Task: estimate the r2SCAN result for ordered AlAs₀.₆Sb₀.₄ (space group R3m) (remark: doubtful).
Answer: electron effective mass 0.13 m₀

Q: What does r2SCAN give for YAgSSe (space group Cmm2) (+2.25% uniaxial strain parallel to [010])?
A: The E_strained − E_unstrained is 3.143 meV/atom and the uniaxial tensile stress (negative in compression) is 1.909 GPa.

Task: estimate the AM05 result for RbMgBiBr₆ (space group P312) (lattice parameters set to CsMgBiBr₆ values) (remark: doubtful: it relaxed to a cell whose proportions differ from the given one's by over 8%).
Answer: frequency of the lowest Γ-point optical mode (negative values denote imaginary frequencies) 21.07 cm^-1

Task: estimate the vdW-DF-cx result for Fe₅S₄ (space group I4/m).
Answer: total magnetic moment per atom 1.50 Bohr magnetons per atom

Task: estimate the PBE0-1/3 result for ordered Cd₀.₇₅Zn₀.₂₅Te (space group Amm2) (-1.5% uniaxial strain parallel to [100]).
Answer: calculated min. direct gap 2.707 eV, E_strained − E_unstrained 1.119 meV/atom and uniaxial tensile stress (negative in compression) -0.718 GPa

Q: What does PET-OMat-S (machine-learned potential) give for FePtNi (space group I4mm)?
A: The mean atomic volume is 12.9 A^3/atom.

Task: estimate the AM05 result for Y2IrIn (space group P4/mmm).
Answer: calculated bandgap energy 0.00 eV

Task: estimate the HSE06+D3(BJ) result for Sn₃SeS₅ (space group R3) (-0.75% uniaxial strain parallel to [112̄0]).
Answer: frequency of the lowest Γ-point optical mode (negative values denote imaginary frequencies) 72.52 cm^-1

Task: estimate the AK13 result for CsMg₂Cd₂As₃ (space group P4mm).
Answer: electron effective mass 0.33 m₀

Task: estimate the RPA@r²SCAN result for Al3W2Mo (space group P2/m).
Answer: heat of formation 0.04 eV atom⁻¹

Task: estimate the PBEsol result for Ti₂Cu₃ (space group C2/m).
Answer: vL (polycrystal) 5.444 km s⁻¹, polycrystalline transverse sound velocity 2.598 km s⁻¹ and elastic Debye temperature θD 366.3 K

Q: What does SOGGA give for VRuCu2 (space group P4/mmm)?
A: The heat of formation is 0.02 eV atom⁻¹.

Experiment gives FeNi4 (fcc, Fm-3m) a saturation moment per atom of 1 μB (0 K).
Q: What does r2SCAN give for FeNi₄ (space group Immm)?
A: The total magnetic moment per atom is 1.16 Bohr magnetons per atom.

Task: estimate the PBEsol result for MgZnSn₂O₆ (space group Imm2) (remark: doubtful).
Answer: hole eff. mass (directional harmonic avg.) 1.321 m₀

Task: estimate the r²SCAN+rVV10 result for Ag2CaSnSe4 (space group I-42m) (remark: doubtful).
Answer: hole eff. mass (directional harmonic avg.) 0.637 m₀

Task: estimate the r2SCAN result for TaMo₄ (space group I4/m) (+3.6% equibiaxial strain in (001), other strain components zero) (remark: without LO-TO splitting).
Answer: highest-frequency Γ mode without LO–TO splitting 229 cm^-1